At the MACE-MPA-0 (machine-learned potential) level, La3LuP3Sb3Y2 (space group Cm) shows a polycrystalline shear modulus in the Voigt-Reuss-Hill approximation of 39.65 GPa, a modulus of elasticity (Hill average) of 98.95 GPa, a Poisson's ratio (Hill) of 0.248, an aggregate compressional wave velocity V_P of 4.437 km s⁻¹, a polycrystalline transverse sound velocity of 2.569 km s⁻¹ and a Debye temperature from elastic wave velocities of 278.6 K.

At the PBEsol level, CdP2Si (space group I-42d) shows a polycrystalline shear modulus in the Voigt-Reuss-Hill approximation of 40.40 GPa, a modulus of elasticity (Hill average) of 104.2 GPa, a C11 of 123.7 GPa, a C12 of 61.02 GPa, a C13 of 66.75 GPa and a C33 of 108.5 GPa.